Simulation summary

Calculations on Rh3MgSr3 (010) (Cmcm, No. 63) (outermost layer 2 Sr, subsurface Rh) with r2SCAN yield a direction-averaged surface stress (tensile positive) of 1.1 N/m.
Calculations on Bi2CaO6 (101) (P42/mnm, No. 136) (outermost layer O, subsurface BiO) with r2SCAN yield a direction-averaged surface stress (tensile positive) of -0.9 N/m.
Calculations on the (10-11) surface of HfCo6Ge6 (P6/mmm) (ending in half a plane of Hf over Ge) with r2SCAN yield a direction-averaged surface stress (tensile positive) of 2.4 N/m.
With r2SCAN, we obtain for Ni2GeSi (100) (P21/m, No. 11) (outermost layer half a plane of Ni, subsurface Si) a direction-averaged surface stress (tensile positive) of 2.2 N/m.